Computed values

compound  space group  case  theory  calculated band gap [eV]  measured
Au$_3$CuSn$_4$  P$\bar{3}$m1  -  PBEsol  0.00  -
rutile tin(IV) oxide  P4$_2$/mnm  at 4.5 GPa  HSE03  2.41  SnO2 (P42/mnm): band gap 3.6 eV (n-type)